DFT results

DFT (PBEsol) run on LaAlO3 perovskite, stress-free, space group Imma, pseudocubic axes a ≤ b ≤ c, single domain at 0 K and fixed strain (remark: not checked against measurements) finished: permittivity between fields of ±1 MV/cm (along c) = 27.0, polarization induced by 1 MV/cm (along c) = 2.31 μC/cm², energy density stored at 1 MV/cm (along c) = 1.15 J/cm³
optB88-vdW on rev-vdW-DF2 geometries run on bare monoclinic WO3(001) substrate, ordered monolayer of the thiol C11H25NS (R-SH → RS* + H*, R = 11-aminoundecyl, H* on a surface anion), packing density 3.69 molecules/nm², 2 per supercell (remark: not checked against measurements; protons moved, so the layer isn't quite the equation's product) finished: reaction energy per molecule (from the uncoated surface and the gas, negative if favourable) = -2.32 eV
LAK on r²SCAN geometries run on amorphous 1:1:4 indium-gallium-zinc oxide, Zn atom (bonded to 5 O; 3.78 Å from the defect) at an O vacancy holding one H (charge -1; as H on metal; the missing O was bonded to 1 Ga and 2 Zn; nearest metals Ga at 1.6 Å, Zn at 1.7 Å, Zn at 2.3 Å, Zn at 3.1 Å and Zn at 3.2 Å) (remark: such values missed their lab check; a learned potential made the glass; metals trap two of the electrons, and in HSE06 such forms are almost never as stable as charge +1) finished: quadrupole coupling C_Q of ⁶⁷Zn = -15.6 MHz
transition-state theory on r²SCAN+rVV10 run on amorphous InGaZnO4 with 6.9 OH per nm², reaction OH* + NH3 → NH2* + H2O (surface group's replacement), 1.16 nm² cell (remark: not checked against measurements; a higher saddle may lie on the way; one patch of a glass that a learned potential made; the barrier may be largely the molecule's release from another site; the products lie above the transition state) finished: log10 of the rate constant of crossing the barrier in s⁻¹ (from the adsorbed state, 400 °C) = 6.5
r²SCAN on r²SCAN+rVV10 geometries run on bare zinc-blende ZnS(110), surface Zn atom (bonded to 3 S, and to Cl of the adsorbate; 0.3 Å below the adsorbate-free surface's top heavy atom) beside intact adsorbed SiMe3Cl, areal coverage of 0.82 per square nanometer finished: Bader charge of Zn (ground state) = 0.95 e, Bader charge of Zn (with the core hole, counting its charge) = 1.44 e
r²SCAN+rVV10 run on amorphous SiO2 with 4.1 OH/nm², band of the antisymmetric Si-O stretch of OH bonded to Si (mixed with the Si-O stretch of O bonded to Hf and Si; 2 modes per cell) at the reacting site before the step O-H* + (O)2Hf(NEtMe)2* → (O)3Hf(NEtMe)* + HNEtMe (earlier: Hf(NEtMe)4 binds at O-H and loses NEtMe as HNEtMe, then the grafted group loses NEtMe as HNEtMe to another O-H), 1.5 nm² surface cell (remark: such values missed their lab check in r2SCAN+rVV10; one small patch, and a learned potential made the glass) finished: harmonic wavenumber (intensity-weighted mean) = 1025 cm-1, harmonic wavenumber with D in place of H = 1017 cm-1
HSE06 hybrid DFT run on zinc-blende CdTe in F-43m, Ni on Cd's site, with the pure elements as reservoirs (remark: a hybrid suits this metal reservoir poorly; not checked against measurements) finished: formation energy with Fermi level in mid gap = 0.80 eV, most stable charge with Fermi level in mid gap = 0.00 e, formation energy with Fermi level at valence band top (charge 0) = 0.80 eV, formation energy with Fermi level at valence band top (charge -1) = 1.85 eV
rev-vdW-DF2 run on hydroxylated m-ZrO2(-111) surface at a bridging OH coverage of 4.5 nm⁻², band of the Hf-O stretch of O bonded to Hf and two Zr (one mode per cell) at the reacting site after the step O-H* + HfCl4 → O-HfCl3* + HCl, 1.3 nm² surface cell (remark: such values missed their lab check in r2SCAN+rVV10; the product may have lower forms) finished: harmonic wavenumber = 632 cm-1
r2SCAN meta-GGA run on amorphous 10:1:1 indium-gallium-zinc oxide, In atom (bonded to 5 O at 2.06 to 2.28 Å), defect-free quenched configuration #7 (remark: such values missed their lab check, which had only other elements; a learned potential made the glass) finished: quadrupole coupling C_Q of ¹¹⁵In = 220 MHz, field-gradient asymmetry η = 0.37
DD-PBE0 on HSE06 geometries run on HfO2 in Pca2_1, No. 29, Al–Ta complex (AlHf–TaHf), charge +1, spin 1/2, about C1 symmetry, nucleus: O with 1 Al at 1.95 Å and 2 Hf at 2.33 to 2.46 Å, with the most spin (remark: the electron may be partly the host's own) finished: isotropic ¹⁷O hyperfine coupling a = -45.1 MHz, axial ¹⁷O hyperfine coupling b (A∥ = a + 2b) = -116 MHz, quadrupole coupling eQVzz/h of ¹⁷O = -12.4 MHz, net spin on the atom (in its Voronoi cell) = 0.765 electrons
optB88-vdW//rev-vdW-DF2 run on H2O2 on Cl-precovered Mo(110) (8.9 Cl/nm²), supercell area of 1.12 nm² (remark: the same calculation in rev-vdW-DF2 missed its lab check on clean surfaces; an adsorbed state may be short-lived; only a state on top of the layer, and a chemisorbed one may have been missed) finished: adsorption energy (negative if bound) = -0.26 eV
RPBE//rev-vdW-DF2 run on the reaction Ir(MeCp)(chd)* → Ir(cyclo[C(CH2)CHCHCHCH])(chd)* + H* on Ir(111) precovered with 5.6 CO per nm², 1.61 nm² cell, chd: 1,3-cyclohexadiene (remark: includes a transfer of charge that depends on the cell, and is probably overstated; the reactant is unbound in this method, so this means little) finished: activation barrier from the adsorbed reactant = 1.12 eV
harmonic transition-state theory on RPBE//rev-vdW-DF2 run on the reaction NH3* + F* → NH2* + HF* on Si/Ti-terminated Ti5Si3(0001) (remark: the program warned about an electronic state) finished: log10 of the forward rate constant in s⁻¹ (200 °C, per site at unit coverages) = -7.9, log10 of the forward rate constant in s⁻¹ (300 °C, per site at unit coverages) = -4.1, log10 of the forward rate constant in s⁻¹ (400 °C, per site at unit coverages) = -1.4, log10 of the backward rate constant in s⁻¹ (300 °C, per site at unit coverages) = 9.5
r²SCAN on HSE06 geometries run on AlN, Ta-for-Al substitution (TaAl), charge +1, spin 1/2, about Cs symmetry, nucleus: Ta with 5 N at 1.96 to 2.78 Å, part of the defect and with the most spin (remark: transition-metal guests' couplings missed their lab check; the orbital term is left out, and may be large; the isotropic part lacks core polarization; in a test radical the isotropic part was over 25% off the all-electron value) finished: axial ¹⁸¹Ta hyperfine coupling b (A∥ = a + 2b) = -51.5 MHz
HSE06//r²SCAN+rVV10 run on diamond(111), with one H on each top C atom, after adsorbing 1.1 HCl per nm², 0.88 nm² supercell (remark: a rebuilt layer, which a real surface needn't reach; r2SCAN+rVV10 missed its lab check on level shifts) finished: highest occupied level of the slab's upper half (relative to vacuum) = -4.67 eV, lowest unoccupied level of the slab's upper half (relative to vacuum) = -0.76 eV
r2SCAN meta-GGA run on α-In2Se3-type Ga2S3 monolayer, at +2% biaxial strain, in a form with both metals fourfold, on the polar form's lattice (remark: not checked against measurements) finished: energy relative to the polar form = 32.25 meV per 5-atom cell
RPBE-D3//r²SCAN+rVV10 run on MoCl5 adsorbed on bare β-Ga2O3(010), coverage 0.73 per nm², reacted: split into MoCl3 (on O) and 2 × Cl (on Ga), 2 Mo-Cl bonds opened (remark: not checked against measurements; the surface is metastable, as it has a lower form; other products may be lower) finished: reactive adsorption energy from the gas (negative if exothermic) = -4.66 eV
RPBE on rescaled r²SCAN geometries run on TiTaN2 in I4_1/amd, No. 141, F bound to the Ti vacancy, F next to 6 N, 2 Ta and 1 Ti, vacancy formation included, F from F2 gas, removed Ti referenced to the pure element (remark: not checked against measurements; the real crystal is probably full of vacancies, unlike this ideal one) finished: solution energy (without zero-point energy) = 1.45 eV, solution energy (with zero-point energy from r2SCAN) = 1.50 eV
PBE0-D3(BJ)//ωB97X-D3(BJ) run on gas-phase adduct of Ta(CH3)3Cl2 with HBr preceding protonolysis to Ta(CH3)3BrCl and HCl, singlet spin state (remark: not checked against measurements) finished: enthalpy at 298 K relative to the separated reactants = -11.8 kJ/mol
PBEsol ΔSCF on HSE06 geometries run on coherent Si0.5Ge0.5/Si(001) heterostructure with Si0.5Ge0.5 strained to the substrate, Si atom (bonded to 1 H at 1.61 Å, 1 Si at 2.31 Å and 3 Ge at 2.36 to 2.62 Å; bonded to the added H; 8.0 Å into the Si0.5Ge0.5 from the other interface) at interstitial H (charge -1; 7.9 Å into the Si0.5Ge0.5 from the interface) in a stack (remark: atoms' shifts narrowly missed their lab check; one small model of the interface; the frozen core made Si's shifts 12% too large in test molecules) finished: core-level Si 2p binding-energy shift (relative to the same atom without the defect) = -0.43 eV, initial-state part of the Si 2p shift (relative to the same atom without the defect) = -0.49 eV, final-state (screening) part of the Si 2p shift (relative to the same atom without the defect) = 0.06 eV
r²SCAN with HSE06 band edges + a polaron self-interaction correction run on B-Nb2O5 in C2/c, Br on O's site, on the 4e site with 2 Nb neighbours at a mean 1.93 Å (remark: the host's gap is unsure; this method missed its lab check) finished: transition level above valence band (+1/0) = 3.73 eV, transition level below conduction band (+1/0) = 0.33 eV
r²SCAN+rVV10 run on GaAs(110) surface without adsorbates, reaction SbH3(g) → SbH2* + H* (dissociative adsorption; SbH2 goes to the Ga atom and H to the As atom) at two bonded surface atoms (bare Ga and bare As), 1.35 nm² supercell (remark: this method missed its lab check on barriers) finished: activation barrier (from the adsorbed state) = 0.97 eV, transition-state energy (relative to the separated reactants) = 0.30 eV, reverse barrier = 0.70 eV
rev-vdW-DF2 run on outward migration of atomic oxygen at the silicon-terminated (10-12) surface of NbSi2, O coverage 4.9 atoms/nm² (5 per cell), most weakly bound atom moving from its most stable subsurface site (depth ≤ 2.15 Å) to its most stable surface site, the rest staying adsorbed (remark: not checked against measurements; a lower route may have been missed; the saddle leads to a state with another adatom moved; not the effective barrier, as the route passes a lower minimum that would trap the atom) finished: energy of the saddle point relative to the starting site (without zero-point energy) = 0.34 eV
HISS run on an O vacancy with added S near the interface of amorphous HfO2 on amorphous In2O3, 2.0 Å into the amorphous HfO2 from interface 1 (remark: one site in one model; a metastable level in HSE06; includes a wider rearrangement of the stack; the same calculation in HSE06 missed its lab check) finished: transition level above valence band of amorphous In2O3 (+6/+4) = 2.56 eV